Boltzmann equation in the hybrid HSE06 predicts that CaAgPO4 (Cmcm) has a fractional contribution of the wave-like channel to κ$_{ph}$ at T = 300 K (BTE, HSE06 force constants) of 18.06 %, a HSE06 anisotropy ratio (max/min) of the lattice thermal conductivity at 300 K of 1.61, a κ$_{L}$ along the lowest-κ$_{L}$ direction (HSE06, 300 K) of 1.88 W m⁻¹ K⁻¹, a HSE06 average phonon linewidth-to-frequency ratio at 300 K of 4.2 % and an average lattice thermal conductivity at 300 K from the Boltzmann transport equation (HSE06) of 2.36 W m⁻¹ K⁻¹.
Boltzmann equation in the hybrid HSE06 gives beta-Mg3As2 (P-3m1) a fractional contribution of the wave-like channel to κ$_{ph}$ at T = 300 K (BTE, HSE06 force constants) of 11.10 %, a ratio of maximum to minimum directional lattice thermal conductivity at 300 K from the Boltzmann transport equation with HSE06 of 1.15, a lowest directional lattice thermal conductivity at 300 K from the Boltzmann transport equation with HSE06 of 1.83 W m⁻¹ K⁻¹, a HSE06 mean relative line width of the phonon modes at 300 K from the Peierls-Boltzmann equation of 4.92 % and a HSE06 lattice thermal conductivity κ$_{lat}$ at 300 K, averaged over x, y and z of 1.93 W m⁻¹ K⁻¹.